DFT results

Ir(PF3)3 on the Al/Ir-terminated (110) surface of IrAl / r2SCAN+rVV10//rev-vdW-DF2 (remark: the same calculation in rev-vdW-DF2 missed its lab check) / formation energy (against Ir(s), HF(g), PH3(g) and H2(g)): -8.70 eV